2H delafossite copper indium oxide, ε$_{biax}$ = -3.6% in the (0001) plane by PBE0 -> calculated bandgap 2.50 eV
ScInGa$_{2}$O$_{6}$ (Cm) by HSE06 -> calculated bandgap 3.55 eV